DFT results

## amorphous SiO2 with 4.1 OH/nm², reaction CH3O3S* + H2O → MeSO3H + OH* at a full inhibitor layer of methanesulfonic acid (bound by MeSO3H + OH* → CH3SO3* + H2O; 3.4 per nm²), surface cell area 1.45 nm², p = 10 Pa
transition-state theory on r2SCAN+rVV10 results
remark: this method missed its lab check on layers' densities and losses; one patch of a glass that a learned potential made; the slab has a lower form
log10[k_des(product) (s⁻¹)] at 250 °C: 11.1
decadic logarithm of the reaction probability per incident molecule at 250 °C: -7.8